Calculations on monoclinic TiRuV₄W₂O₂₀ [Pm] (+2.4% uniaxial strain along [001]) with DFT (LDA) (remark: doubtful: the gap is so narrow that the bands may be crossed or inverted) yield a calculated E_g of 0.03 eV. With PBE0, we obtain for gamma-copper(I) bromide a calculated E_g of 2.89 eV. Measurements on it find a band gap of 2.94 eV (cubic, 293 K). Calculations on tetragonal LaBiAl₂O₆ [I4̄2m] with DFT-PBEsol yield a calculated E_g of 2.52 eV. Calculations on cotunnite hafnium oxide (+1% biaxial strain in the (010) plane) with HSE06@PBE yield a calculated E_g of 5.00 eV. Experimentally, unstrained HfO2 (phase not stated) has a band gap of 5.8 eV (approximate value).